Simulation summary

[derived from HSE06 and from the Bethe-Salpeter equation (on r2SCAN's bands)] CsAsS2O8 [P1]: photon energy of the lowest singlet exciton, which lies its binding energy below the least direct gap in HSE06 = 4.64 eV